PBEsol gives lithium calcium orthosilicate (P3121) (in the unit cell of Li2SrSiO4) a mean distance to the closest neighbouring atom of 1.820 Å and a mean distance d_avg of the 10 nearest atoms from the Ca site of 2.637 Å.